Simulation summary

DFT (PBEsol) predicts that BaSeTe [Cc] has a mean first-shell distance at the Te site of 2.648 Å.
DFT (PBEsol) gives GaInTe3 [R32] (remark: doubtful: the result may have an error that comes from the set-up or the analysis) a mean first-shell distance at the Te site of 2.853 Å.
DFT (PBEsol) predicts that Al2Te3 [Cc] has a mean first-shell distance at the Te site of 2.642 Å.
r2SCAN meta-GGA gives Bi5Sb3Te12 [Pm] a mean first-shell distance at the Te site of 3.103 Å.
r2SCAN+D3(BJ) gives BiSbTe3 [C2/m] a mean first-shell distance at the Te site of 2.953 Å.
rev-vdW-DF2 predicts that PSnTe3 [C2/m] has a mean first-shell distance at the Te site of 2.494 Å.